{"formula": "Ga7N2P5", "sg": "I-4m2, #119", "xc": "r2SCAN", "mean atomic volume [Å^3/atom]": 17.4}
{"formula": "Ga2B3N5", "sg": "Cm", "case": "+0.75% biaxial strain in the (010) plane", "xc": "r2SCAN", "remark": "doubtful", "hole effective mass (harmonic mean over directions) [m_e]": 0.636}
{"formula": "MoCo3SiGe3", "sg": "P1", "xc": "r2SCAN", "mean atomic volume [Å^3/atom]": 12.8}
{"formula": "Al4NiFeRu2", "sg": "P4mm, #99", "xc": "AM05", "remark": "doubtful: it includes the strain energy of another functional's geometry", "heat of formation [eV/atom]": -0.56}
{"formula": "AlIn2PAs2", "sg": "P3m1, #156", "case": "at 6 GPa", "xc": "MS1", "mean atomic volume [Å^3/atom]": 23.9}
{"formula": "Zr3HfO8", "sg": "Pmm2", "xc": "PBEsol", "average electron effective mass [m_e]": 0.79}
{"formula": "Cu2BaSiSe4", "sg": "I222, #23", "xc": "HSE06", "unit-cell edge length a [Å]": 6.463, "b-axis lattice constant [Å]": 7.591, "c [Å]": 8.317, "density [g/cc]": 4.952, "mean NN distance [Å]": 2.431, "min. Ba–1NN distance [Å]": 3.391, "experiment": "Cu2BaSiSe4 (trigonal): density = 5.281 g/cm³ (single crystal, calculated from X-ray cell)"}
{"formula": "In4BaSb2", "sg": "C2/m, #12", "xc": "PBEsol", "min. Ba–1NN distance [Å]": 3.581, "d_max from Ba to its first coordination shell [Å]": 4.178}
{"formula": "InMnSrP", "sg": "P4/nmm, #129", "xc": "PET-OMat-S (machine-learned potential)", "mean atomic volume [Å^3/atom]": 23.3}
{"formula": "Pt3Co", "sg": "Pmmn, #59", "xc": "PBEsol+DMFT", "calculated VBM–CBM gap [eV]": 0.00}
{"formula": "Al2InMn", "sg": "I4/mmm, #139", "xc": "PBEsol", "mean atomic volume [Å^3/atom]": 15.6}
{"formula": "Mg2CaS3", "sg": "C2/m, #12", "xc": "PBEsol", "heat of formation [eV/atom]": -1.72}
{"formula": "MoNbN2", "sg": "P-3m1, #164", "xc": "r2SCAN", "unit-cell edge length a [Å]": 2.890, "c [Å]": 5.752, "density [g/cc]": 8.656, "mean NN distance [Å]": 2.194}
{"formula": "Zn2PbHgS3Se", "sg": "Cm, #8", "xc": "PBEsol", "average electron effective mass [m_e]": 0.26}
{"formula": "FeSc2Mg", "sg": "P4/mmm, #123", "case": "-2% biaxial strain in the (001) plane", "xc": "HSE12", "strain energy per atom [meV/atom]": 8.829, "half-trace of the in-plane stress tensor (compression negative) [GPa]": -3.652}
{"formula": "Sn2Cu2PtCoZr2", "sg": "P-4m2, #115", "xc": "PBEsol", "remark": "without LO-TO splitting", "highest optical phonon frequency at Γ [cm-1]": 224}
{"formula": "BaCdPF", "sg": "P4/nmm", "xc": "r2SCAN", "remark": "without LO-TO splitting", "highest optical phonon frequency at Γ [cm-1]": 296}
{"formula": "Al4GaSc3N8", "sg": "Cm, #8", "case": "-1% biaxial strain in the (010) plane", "xc": "PBEsol", "strain energy per atom [meV/atom]": 2.160, "half-trace of the in-plane stress tensor (compression negative) [GPa]": -2.717}
{"formula": "Cu2ZnSiS4", "sg": "Pc", "case": "-4.5% biaxial strain in the (001) plane", "xc": "CAM-B3LYP", "calculated VBM–CBM gap [eV]": 5.95, "experiment": "unstrained Cu2ZnSiS4 (α): band gap = 3.0 eV (approximate value)"}
{"formula": "barium iron tantalate", "sg": "Fm-3m, #225", "case": "spins 120° spiral", "xc": "PBEsol", "magnetic moment per atom [μB/atom]": 0.00}
{"formula": "Co6BSnPb", "sg": "P4/nmm", "xc": "SevenNet-l3i5 (machine-learned potential)", "heat of formation [eV/atom]": -0.04}
{"formula": "Hg6S4SeTe", "sg": "P3m1, #156", "case": "-1% uniaxial strain along [11-20]", "xc": "Stillinger-Weber (force field)", "strain energy per atom [meV/atom]": 0.458, "axial stress under uniaxial loading (tensile positive) [GPa]": -0.545}
{"formula": "Cu4Au3Si", "sg": "P4/mmm, #123", "case": "at 3 GPa", "xc": "rSCAN", "calculated VBM–CBM gap [eV]": 0.00}
{"formula": "In6N3PAs2", "sg": "P3m1, #156", "xc": "PBEsol", "mean atomic volume [Å^3/atom]": 20.8}